Simulation summary

ωB97M-V/SMD//B3LYP-D4 with 12 explicit outer waters run on [Ni(C3H2O4)2(H2O)2]²⁻ in aqueous solution, octahedral, triplet, ligand bound by 4 carboxyl O; ligand, in any protonation state: malonate finished: total IAO charge on the outer water molecules = -0.43 e
ωB97M-V/SMD//B3LYP-D4 with 12 explicit outer waters run on [NbF5(OH)]⁻ in aqueous solution, octahedral structure, 2S + 1 = 1 finished: total IAO charge on the outer water molecules = -0.01 e